According to r2SCAN+rVV10, the etch step (*Si)2(*SiH)SiF + HF(g) + H2O(g) → (*Si)(*SiH)SiF2 + *SiH + H2O(g) (HF breaking the Si-Si back bond, with H2O as the proton's relay; doped with As; As in place of a subsurface Si, two bonds from the site) on Si(100)-(2×1), with one H on each dimer atom (1.18 nm² cell) (remark: a state is metallic, and so sensitive to the k-mesh; its k-points omit Γ, so the gap may be too wide) has a calculated HOMO–LUMO gap of the thin slab before the step, including surface states of 0.00 eV. At the r2SCAN+rVV10 level, the etch step (*Ge)Ge(OH)3 + H2O(g) + NH3(g) → *GeH + Ge(OH)4(g) + NH3(g) (H2O breaking the last Ge-Ge back bond, with NH3 as the proton's relay; once the site has reacted with 2 H2O) on Ge(111), with one H on each top Ge atom (1.25 nm² cell) (remark: its k-points omit Γ, so the gap may be too wide) shows a calculated HOMO–LUMO gap of the thin slab before the step, including surface states of 1.50 eV. According to HSE06-D3(BJ)//r2SCAN+rVV10, the reaction O-H* + Al(acac)3 → O-Al(acac)2* + Hacac (first ligand exchange) on α-Al2O3(0001) hydroxylated to 15.3 bridging OH/nm² (in-plane supercell area of 1.37 nm²) (remark: other bonds change too) has a calculated band gap of the thin slab after the reaction step (surface states included, any gas-phase product removed) of 4.29 eV, an E_HOMO (slab, vs. vacuum, after reaction, any gas product removed) of -5.99 eV and an energy of the slab's lowest unoccupied state relative to the vacuum level after reaction and removal of any gas-phase product of -1.70 eV. At the r2SCAN+rVV10 level, the etch step (*N)2Si(OH)2 + H2O(g) → (*N)Si(OH)3 + *NH (H2O breaking the Si-N back bond, with a neighbouring group of the surface as the proton's relay; once the site has reacted with 1 H2O) on β-Si3N4(10-10) with 4.5 NH2 and 4.5 NH per nm² (1.32 nm² cell) shows a calculated HOMO–LUMO gap of the thin slab before the step, including surface states of 4.30 eV and a calculated band gap of the thin slab with adsorbed products, including surface states of 4.08 eV. According to HSE06-D3(BJ)//r2SCAN+rVV10, the etch step (*O)3Si(NH2) + HCl(g) → (*O)3SiCl + NH3(g) (HCl replacing NH2) on α-cristobalite SiO2(101) with 4.9 × 10¹⁴ NH2 cm⁻² (simulation cell of 1.63 nm²) (remark: the saddle covers only a later part of the step; the surface is metastable, as it has a lower form) has a calculated E_gap (thin slab, incl. surface states, TS) of 5.41 eV. At the HSE06-D3(BJ)//r2SCAN+rVV10 level, the etch step HBr(g) → Br (on 1 Zr) + H (on 1 O), with the surface's Zr-F and Zr-F formed, and O-Zr and Zr-F parted (HBr splitting its H-Br bond, starting over Zr and O) on m-ZrO2(-111) with a fluorinated surface holding 18.0 F atoms per nm² (simulation cell of 1.33 nm²) (remark: the saddle covers only a later part of the step; the surface is metastable, as it has a lower form) shows a calculated E_gap (thin slab, incl. surface states, TS) of 4.37 eV. According to r2SCAN+rVV10, the reaction O-H* + O-Zr(NMe2)3* → (O)2Zr(NMe2)2* + HNMe2 (later ligand exchange; following O-H* + Zr(NMe2)4 → O-Zr(NMe2)3* + HNMe2; the grafted Zr is bonded to two O and one OH of the surface) on hydroxylated m-HfO2(001) (7.6 bridging OH nm⁻²) (in-plane supercell area of 1.06 nm²) has a calculated HOMO–LUMO gap of the thin slab before reaction (including surface states) of 3.07 eV, a calculated energy gap of the thin slab including surface states at the reaction's saddle point of 3.23 eV and a calculated band gap of the thin slab after the reaction step (surface states included, any gas-phase product removed) of 3.52 eV.